Within OFR2, Mo3Al (Cmcm) (on the lattice of Ta3Al) is found to have a theoretical E_gap of 0.00 eV. Measurements on unstrained Mo3Al (A15, Pm-3n) find a band gap of 0 eV (a metal, no gap).